Task: estimate the DFT (LDA) result for tetragonal ordered HfGe$_{0.5}$Si$_{0.5}$O$_{4}$ (space group P$\bar{4}$m2, #115) (+1% (001) biaxial strain).
Answer: directionally averaged hole effective mass (harmonic mean) 3.140 m_0

Q: What does r²SCAN+D3(BJ) give for hexagonal S2 Zr1 (space group P6$_{3}$mc, #186) (+0.5% (0001) biaxial strain)?
A: The directionally averaged hole effective mass (harmonic mean) is 0.850 m_0, the E$_{strain}$ is 0.537 meV/atom and the average of the two in-plane principal stresses (tension taken as positive) is 0.814 GPa.

Q: What does r²SCAN+D3(BJ) give for triclinic ordered AlTe$_{0.25}$Se$_{0.25}$S$_{0.5}$ (space group P1, #1)?
A: The directionally averaged hole effective mass (harmonic mean) is 0.699 m_0.

Task: estimate the DFT-r2SCAN result for triclinic Hg1 Se3 Zn2 (space group P1, #1).
Answer: directionally averaged hole effective mass (harmonic mean) 0.489 m_0

Q: What does DFT-PBEsol give for corundum-type Mg$_{4}$Ta$_{2}$O$_{9}$ (space group P$\bar{3}$c1, #165) (under an applied pressure of 12 GPa) (remark: doubtful)?
A: The directionally averaged hole effective mass (harmonic mean) is 1.249 m_0.

Q: What does DFT-r2SCAN give for trigonal In2 Lu1 O6 Y1 (space group P$\bar{3}$m1, #164) (remark: doubtful)?
A: The directionally averaged hole effective mass (harmonic mean) is 2.147 m_0.

Q: What does DFT-PBEsol give for hexagonal Cu1 Na1 S1 (space group P6$_{3}$/mmc, #194)?
A: The directionally averaged hole effective mass (harmonic mean) is 0.174 m_0.

Task: estimate the N12 result for SrHSeBr (space group P63mc).
Answer: directionally averaged hole effective mass (harmonic mean) 1.424 m_0, Hill shear modulus 2.82 GPa, Young's modulus (Voigt–Reuss–Hill average) 8.03 GPa, C$_{11}$ 20.80 GPa and C$_{12}$ 20.19 GPa

Q: What does WC give for Rb2InGaAs2O (space group Cm) (remark: doubtful)?
A: The directionally averaged hole effective mass (harmonic mean) is 0.310 m_0.

Q: What does DFT-r2SCAN give for orthorhombic ordered KRbTe$_{0.5}$Se$_{0.5}$ (space group Imma, #74) (remark: doubtful)?
A: The directionally averaged hole effective mass (harmonic mean) is 4.004 m_0.

Q: What does DFT-r2SCAN give for tetragonal Li1 Lu1 O2 (space group I4$_{1}$/amd, #141)?
A: The directionally averaged hole effective mass (harmonic mean) is 0.942 m_0.

Task: estimate the DFT-PBEsol result for wolframite-type GaTaO4 (space group P2/c) (+1% biaxial strain in the (001) plane) (remark: doubtful).
Answer: directionally averaged hole effective mass (harmonic mean) 2.144 m_0

Task: estimate the mBJ result for monoclinic Ca3 S1 Se2 (space group Pm, #6).
Answer: directionally averaged hole effective mass (harmonic mean) 0.695 m_0

Q: What does DFT-PBEsol give for monoclinic O2 Si1 (space group P2$_{1}$/c, #14) (remark: doubtful)?
A: The directionally averaged hole effective mass (harmonic mean) is 2.809 m_0.

Q: What does DFT-PBEsol give for Y3TaO7 (space group Cmcm) (+2.25% shear strain between [001] and [100])?
A: The directionally averaged hole effective mass (harmonic mean) is 1.748 m_0, the E$_{strain}$ is 2.043 meV/atom and the tangential stress is 2.235 GPa.

Q: What does DFT-r2SCAN give for cubic Mg6 O8 Sn1 (space group Fm$\bar{3}$m, #225) (+1.5% (001) biaxial strain, out-of-plane dimension fixed) (remark: doubtful)?
A: The directionally averaged hole effective mass (harmonic mean) is 1.608 m_0.